DFT results

compound & symmetry & functional & remark & formation energy per atom [eV/atom] \\
\hline
Zn4Hg4SeSTe6 & Cm & PET-OMat-S (machine-learned potential) & - & -0.30 \\
BaZn2Sb2 & P4/nmm & BLYP & doubtful: it includes the strain energy of another functional's geometry & -0.44 \\
Cd3MgZn2Se5Te & Cm & r2SCAN & - & -0.85 \\
Zr6In4AlGa & I4/mmm & r²SCAN+SOC & - & -0.47 \\
Cs2NaLiTeSe & I212121 & PET-OMat-S+D3(BJ) (machine-learned potential) & - & -1.11 \\
CaTl2PbBr6 & R3 & LDA & doubtful: it includes the strain energy of another functional's geometry & -1.39 \\
Ag3La2GaO6 & C2/m & LDA & doubtful: it includes the strain energy of another functional's geometry & -1.92 \\
Ge4Bi3SbS4Te6 & Cm & r²SCAN+rVV10 & doubtful: it includes the strain energy of another functional's geometry & -0.15 \\